Calculated properties

r²SCAN gives Hf4CoZn3 (space group P4/mmm, #123) a states at the Fermi level of 0.67 per eV per atom.
r²SCAN predicts that α-nickel monosulfide has an elastic constant (C11) of 194 GPa, an elastic constant (C12) of 79.9 GPa, an elastic constant (C13) of 72.6 GPa, an elastic constant (C33) of 180 GPa and an elastic constant (C44) of 43.5 GPa.
r²SCAN predicts that Cu5S4 (space group I-42m, #121) has a permittivity at 633 nm (ε1) of -1.5 and a permittivity at 633 nm (ε2) of 0.94.
r²SCAN gives CoAl3 (space group Pnma, #62) a resistivity times mean free path along worst axis of 33.8 ×10⁻¹⁶ Ω m².
r²SCAN gives Fe2Cu2Al3 (space group Cmmm, #65) a plasma frequency of 2.81 eV, a rms Fermi velocity of 3.79 ×10⁵ m/s, a resistivity times mean free path of 25.0 ×10⁻¹⁶ Ω m², a lowest plasma frequency of 2.72 eV, a highest plasma frequency of 2.98 eV and a resistivity times mean free path along best axis of 21.9 ×10⁻¹⁶ Ω m².
r²SCAN gives the 193Ir Mössbauer spectrum of La2Rh2Ir5 (space group R-3m) a mean isomer shift against Ir metal of 1.21 mm/s.
r²SCAN+rVV10 predicts that HgAs2 (space group C2/m, #12) has a computed band gap with spin-orbit coupling of 0.00 eV.
r²SCAN predicts that SrGaSn3 (space group C2/m, #12) has an elastic constant (C46) of -10.2 GPa.